Simulation summary

| Formula | Space group | System | Functional | Vacuum work function [eV] |
|---|---|---|---|---|
| YPdAl₂ | Cmcm, no. 63 | (021) surface plane, terminated by Y over Al | r2SCAN meta-GGA | 3.57 |
| Ba7SnBi2O2 | I4/mmm | (103) surface, ending in Sn over Ba | r2SCAN+rVV10 | 2.38 |
| SrTiVO₅ | C2/c, no. 15 | (001) surface plane, terminated by a half-occupied layer of O over a half-occupied layer of O and Ti | r2SCAN meta-GGA | 5.70 |
| PbLa₃I₃ | I4₁32, no. 214 | (100) surface plane, terminated by LaI over PbLaI | r2SCAN+rVV10 | 3.02 |
| YCu₄Au | F-43m, no. 216 | (110) surface plane, terminated by 2 Cu over YCu₂Au | r2SCAN meta-GGA | 4.30 |
| perovskite SrMoO₃ | Pm-3m, no. 221 | (310) surface plane, terminated by SrMoO over 2 O | r2SCAN meta-GGA | 2.60 |
| La₅Si₄ | P4₁2₁2, no. 92 | (110) surface plane, terminated by 2 La over 2 Si | r2SCAN meta-GGA | 2.48 |
| Ca₂Ni₃ | Cmce, no. 64 | (001) surface plane, terminated by Ca over 2 Ni | r2SCAN meta-GGA | 2.36 |
| Ca₄Fe₉O₁₇ | C2, no. 5 | (100) surface plane, terminated by a half-occupied layer of O over Ca | r2SCAN meta-GGA | 3.26 |
| Ca₂Ni₃CuSi₂ | P3m1, no. 156 | (10-11) surface plane, terminated by Si over Ni | r2SCAN meta-GGA | 4.18 |
| HfFeGe | P-62m, no. 189 | (11-21) surface plane, terminated by FeGe over Hf | r2SCAN meta-GGA | 4.30 |
| SrLaPd₄In₂ | P-6m2, no. 187 | (0001) surface plane, terminated by Sr over Pd | r2SCAN meta-GGA | 2.45 |
| Th₂Ga | I4/mcm, no. 140 | (110) surface plane, terminated by 2 Th over Th | r2SCAN meta-GGA | 2.78 |
| Ba₇Bi₃O₂ | I4/mmm, no. 139 | (101) surface plane, terminated by BaO over Ba | r2SCAN+rVV10 | 2.30 |
| LaPt2Zn3 | P6/mmm | (0001) surface, ending in LaPt2 over 3 Zn | r2SCAN meta-GGA | 3.07 |
| Pr₁₁Ni₄In₉ | Cmmm, no. 65 | (010) surface plane, terminated by 2 In over 2 Pr | r2SCAN meta-GGA | 3.92 |
| BaInGa | C2/m | (010) surface, ending in BaInGa over BaInGa | r2SCAN meta-GGA | 3.07 |
| MnPt₄Zn₃ | I4/mmm, no. 139 | (101) surface plane, terminated by Zn over Pt, Zn, Pt and Mn | r2SCAN meta-GGA | 4.58 |
| Pr₂AlGe₆ | C2/m, no. 12 | (001) surface plane, terminated by 4 Ge over Al | r2SCAN meta-GGA | 4.90 |
| YbCu₄Cd | F-43m, no. 216 | (111) surface plane, terminated by a half-occupied layer of Cd over 3 Cu | r2SCAN meta-GGA | 3.90 |
| D019 Fe₃Ga | - | (0001) surface plane, terminated by Fe₃Ga over Fe₃Ga | r2SCAN meta-GGA | 4.80 |
| LaScSi | I4/mmm, no. 139 | (101) surface plane, terminated by La over Sc | r2SCAN meta-GGA | 2.93 |
| SrIrIn₄ | Pmma, no. 51 | (001) surface plane, terminated by Sr over 2 In | r2SCAN meta-GGA | 3.13 |
| Fe₃SnGe | R-3m, no. 166 | (0001) surface plane, terminated by 2 Sn over Fe₃Ge | r2SCAN meta-GGA | 4.45 |